PBEsol run on GaLiCs₂H₄F₂ (space group C2/m, #12), -2% uniaxial strain along [001] finished: frequency of the lowest Γ-point optical mode (negative values denote imaginary frequencies) = 52.83 cm⁻¹, ⟨ε_∞⟩ = 3.229, mean long-wavelength refractive index = 1.797